[r2SCAN on HSE06 geometries] wurtzite ZnO (P63mc), In on Zn's site next to a vacancy of Zn, charge +1, spin 1, about Cs symmetry, nucleus: Zn with 4 O at 1.94 to 2.00 Å, 2.0 Å from the atom with the most spin, mean of 2 alike, the higher in isotropic coupling's size of 2 such: CQ(⁶⁷Zn) = 13.8 MHz, site spin magnetisation (Voronoi-cell integration) = 0.014 electrons